* cadmium iodide, ultrathin sheet: r2SCAN electron affinity (EA) 3.75 eV
* ScB4 (space group P4/mbm, No. 127), (100) facet, 3.5 Å thick film: HSE06 (remark: doubtful) electron affinity (EA) 4.14 eV
* YCaO2Cl (space group C2/m, No. 12), (010) facet, 7.9 Å thick film: TM electron affinity (EA) 1.84 eV
* KNa2VSe4 (space group I-42m), (100) surface, 11.2 Å film: BEEF-vdW electron affinity (EA) 4.78 eV
* CaLiAs, thin film exposing the (001) face, slab thickness of about 8 Å: SOGGA electron affinity (EA) 1.89 eV
* GeSi5 (space group P2_1/m, No. 11), (010) facet, 5.8 Å thick hydrogen-passivated film: PBEsol electron affinity (EA) 3.38 eV
* wolframite-type gallium niobate, (010) facet, 5.6 Å thick film: HISS+SOC (remark: doubtful: the cells may differ in a second way, such as a distortion that only some of them made, so their differences needn't come from the stated change) electron affinity (EA) 3.10 eV
* indium(III) sulfide (space group Imm2, No. 44), (110) facet, 11.2 Å thick film: r2SCAN+rVV10 electron affinity (EA) 4.63 eV
* scandium tantalate (space group Pmn2_1, No. 31), (100) facet, 7.8 Å thick film: PBEsol electron affinity (EA) 2.88 eV
* BeSr2P2 (space group Cmc2_1, No. 36), (100) facet, 3.9 Å thick film: HSEsol+SOC electron affinity (EA) 2.47 eV
* CuBa2P2O8 (space group C2/m, No. 12), (001) facet, 13.2 Å thick film: HSE06 (remark: not the ground state) electron affinity (EA) 3.02 eV
* InP (space group P42/mnm), (001) surface, 6.2 Å film: WC electron affinity (EA) 4.61 eV; vs measured: InP (F-43m): electron affinity = 4.4 eV (approximate value)